First-principles data

formula, symmetry, system, method, remark, result
MgCo3Al2, -, "(110) film, about 8 Å thick", PBEsol, -, computed Eg 0.00 eV
ferrous pseudobrookite (iron dititanate), -, "(001)-oriented surface, 10.0 Å film", HSE06, -, EA 3.03 eV
Nb4Co5Ni3, Pm, -, PET-OMat-S (machine-learned potential), -, mean atomic volume 12.8 Å^3/atom
FeSO4 (ferrous sulfate), Pmn2_1, "(100)-oriented surface, 8.9 Å film", r²SCAN, not the ground state, EA 4.28 eV
MgZn7SSe7, Cm, -, MACE-MPA-0+D3(BJ) (machine-learned potential), -, bulk modulus 64 GPa
Mg4Sc5Au, P4/mmm, -, r²SCAN, -, mean density of states in a window of roughly ±0.4 eV centred on EF 0.912 states/eV per atom
TiNb2C2, C2/c, "(110) surface, 17.8 Å film", PET-MAD-S 1.6 (machine-learned potential), -, surface energy σ 3.29 J m⁻²
BiSb3S2Te4, Pm, "isolated sheet, 2 layers", HSE06+D3, doubtful, EA 4.17 eV